Calculated properties

Q: What does DD-r2SCAN give for P on O's site in monoclinic HfO2 (space group P21/c) (on the O site with 3 Hf neighbours at a mean 2.08 Å, net spin 1 μB at charge +2 and 0 μB at charge +1, in a metastable form at charge +1) (remark: it has rearranged away from the named sites; one charge is never the lowest (negative U); the host also self-traps holes; from an extrapolated curve; such barriers missed their lab check, and real ones can be far lower)?
A: The classical barrier for hole capture at charge state +1 (configuration-coordinate diagram) is 1.28 eV.